First-principles data

- baddeleyite-type HfO₂, Hᵢ–W_{Hf} center, total magnetic moment 1 μB for q = +2 and 2 μB for q = +1, metastable configuration at q = +1: DD-r2SCAN (remark: the pair isn't bound at some charges; such values missed their lab check) emission width at 0 K (electron capture at charge +2) 0.57 eV
- wurtzite AlN (P6₃mc, no. 186), Hᵢ–Zn_{Al} center, total magnetic moment 1 μB for q = +1 and 0 μB for q = 0: HISS + one-dimensional multiphonon theory with HSE06 coupling (remark: other routes probably dominate; such values missed their lab check badly, and real capture can be far faster) direct multiphonon capture cross-section at 300 K (hole capture at charge 0) 4.5e-17 cm²
- amorphous In-Ga-O with In:Ga = 2:1, O atom (bonded to 2 In and 2 Ga; 3.51 Å from the defect) at an O vacancy holding two H (charge +2; as one H on metal and a hydroxyl; the missing O was bonded to 1 In and 2 Ga; nearest metals Ga at 1.8 Å, Ga at 2.0 Å, In at 2.6 Å, In at 3.3 Å and In at 3.3 Å): HSE06 on r2SCAN geometries (remark: such values missed their lab check; a learned potential made the glass; includes a lasting rearrangement of the glass) quadrupole coupling C_Q of ¹⁷O 2.21 MHz
- fluorinated wurtzite ZnO(10-10), with 11.9 F per nm², surface Zn atom (bonded to 2 F and O, and to C of the adsorbate; 1.2 Å below the adsorbate-free surface's top heavy atom) beside reacted AlMe2Cl (split into C2H6Al (on F, O and Zn) and Cl (on Zn)), coverage 0.75 per nm²: r2SCAN+rVV10 (remark: the surface is metastable, as it has a lower form; other products may be lower) shortest bond length Zn-F 1.96 Å, longest bond length Zn-F 1.98 Å, bond length Zn-O 2.08 Å, bond length Zn-C (to the adsorbate) 2.15 Å